Simulation summary

Li2UNpN4 in I-4m2; r2SCAN; local magnetic moment on U: 0.13 μ_B; local magnetic moment on Np: 2.51 μ_B
K3Sc2NpSe6 in C2/m; r2SCAN+rVV10; local magnetic moment on Np: 3.69 μ_B
CrMnRuSi in I-4m2; r2SCAN; local magnetic moment on Cr: -2.76 μ_B; local magnetic moment on Mn: 3.32 μ_B; local magnetic moment on Ru: 0.37 μ_B
CsCr4VSe8 in P-1; r2SCAN; local magnetic moment on V: 1.84 μ_B
RaFeCm2S5 in I4cm; r2SCAN; local magnetic moment on Fe: -3.20 μ_B; site-projected magnetic moment of curium: 6.67 μ_B
PdPt2F9 in C2; r2SCAN; local magnetic moment on Pd: 0.87 μ_B; local magnetic moment on Pt: -0.05 μ_B
CsEu2F7 in C2/m; r2SCAN; local magnetic moment on Eu: 5.88 μ_B
CrFeRuGa in Imm2; r2SCAN; local magnetic moment on Cr: -2.85 μ_B; local magnetic moment on Fe: 2.86 μ_B; local magnetic moment on Ru: 0.73 μ_B